First-principles data

O adlayer on a monolayer Zr film on the Hf(0001) substrate
functional: the mean of r²SCAN and BEEF-vdW
O chemisorption energy at 1/4 ML: -5.89 eV
differential O chemisorption energy (1/4 → 1/2 ML): -5.74 eV
ΔE$_{ads}$(O, 1/2 → 1 ML): -5.07 eV
Δφ(θ = 1/4 ML): -0.20 eV
ω$_⊥$ of adsorbed O at θ = 1/4 ML: 426 cm⁻¹
layer inversion energy for the two outermost layers under adsorbed oxygen: -0.053 eV per atom

silicon contacted by amorphous Co$_{0.50}$Si$_{0.50}$ (sample 2) with P in place of Si at site 1 of plane 4 (4 neighboring Si atoms)
functional: a tunnelling model on r²SCAN (VASP, relaxed, k points: 4)
common logarithm of the specific contact resistance ρ$_c$ in Ω·cm²: -9.45

Σ = 19 (331) iridium grain boundary with a substitutional silicon solute on the expanded site
functional: PET-MAD (a learned potential)
GB segregation energy E$_{seg}$ per defect: -0.824 eV
excess free volume: 1.02 Å

Si hop in a-SiO$_2$ (model B, ε = +8.0%, path 46 across Si⁴⁺–O–Si⁴⁺, θ(Si–O–Si) = 160°)
functional: PET-MAD (a learned potential)
total-energy change for the migration step: -0.195 eV
migration barrier E$_m$: 1.44 eV

Ru(10$\bar{1}$5) GB with S_i at site 2
functional: LDA (SIESTA, on a learned potential's structure, basis: double-ζ polarised, mesh ang: 32, reach ang: 12, transmission mesh ang: 150)
resistance-area product: 0.7776 fΩ m²

Σ19(331) grain boundary in Cu with substitutional S at the tight site
functional: PET-MAD (a learned potential)
GB segregation energy E$_{seg}$ per defect: -0.0949 eV
grain boundary energy per unit area: 0.803 J/m^2
excess free volume: 1.31 Å

silicon contacted by amorphous Ti$_{0.50}$Si$_{0.50}$ (sample 17) with S in place of Si at site 1 of plane 3 (4 neighboring Si atoms)
functional: r²SCAN (VASP, relaxed)
E$_{seg}$ relative to the bulk: -0.775 eV
electron Schottky barrier shift Δφ$_{Bn}$: -0.598 eV
volume change on adding the dopant: -0.484 Å³

silicon contacted by amorphous Ti$_{0.50}$Si$_{0.50}$ (sample 14) with In in place of Si at site 4 of plane 3 (4 neighboring Si atoms)
functional: r²SCAN (VASP, relaxed)
E$_{seg}$ relative to the bulk: -1.15 eV
electron Schottky barrier shift Δφ$_{Bn}$: 0.183 eV
volume change on adding the dopant: 3.23 Å³